crystal, system, theory, Hf-O bond length (min) [Å], Hf-O bond length (max) [Å], Hf–F(ads) bond length [Å]
hydroxyl-covered monoclinic HfO2(-111) with OH densities of 2.3 nm⁻² (terminal) and 2.3 nm⁻² (bridging), "surface Hf atom (bonded to 6 O, and to F of the adsorbate; 1.6 Å below the adsorbate-free surface's top heavy atom) beside intact adsorbed SiF2, coverage 0.76 × 10¹⁴ cm⁻²", r2SCAN+rVV10, 2.03, 2.19, 2.46